Simulation summary

Formula & Symmetry & System & Theory & Result \\
\hline
AlSiCN & P3m1 & - & r²SCAN & lattice thermal conductivity in its best direction at 300 K by the Boltzmann equation in r2SCAN 334.35 W/(m K) \\
ZrSnSe$_{4}$ & P2/m & (001) surface & r²SCAN & surface energy 0.04 J/m² \\